Computed values

1. trigonal calcium europium phosphide (Ca2EuP2) (P-3m1, No. 164): r2SCAN+rVV10 magnetic polarization J 0.60 T, spin polarization at the Fermi level 100 %